Simulation summary

Formula	Symmetry	Method	Volume [Å³/atom]
Ga₄AsP₂Sb	I4̄	AM05	23.2
Mg4Ag3Ga	P4/mmm	r²SCAN+SOC	18.2